First-principles data

| Formula | Space group | Case | Functional | Remark | E_surf [J/m2] |
|---|---|---|---|---|---|
| V5Al2 | C2/m | (001) surface, 6.6 Å film | r2SCAN meta-GGA | - | 2.64 |
| FrRb2Br3 | P-3m1 | (10-10) surface, 12.8 Å film | r2SCAN+SOC | doubtful: it includes the strain energy of another functional's geometry | 0.30 |
| AlGa2Mg3(010) surface | Ibam | slab thickness = 7.1 Å | r2SCAN+SOC | doubtful: it includes the strain energy of another functional's geometry | 0.72 |
| Mg2ScSn3 | Cmmm | (100) surface, 9.0 Å film | HSE06 hybrid DFT | doubtful: it includes the strain energy of another functional's geometry | 0.69 |
| In2AlSb3 | Pmmn | (100) surface, 7.5 Å film | SOGGA | - | 0.60 |
| RhLaBa2(100) surface | P4/nmm | slab thickness = 12.3 Å | PET-OMat-S (machine-learned potential) | - | 0.42 |
| Nb5Ge(010) surface | Cmmm | slab thickness = 13.5 Å | SevenNet-l3i5 (machine-learned potential) | - | 2.16 |
| Cu8Sb(110) surface | I4/mmm | slab thickness = 11.0 Å | r2SCAN meta-GGA | - | 1.79 |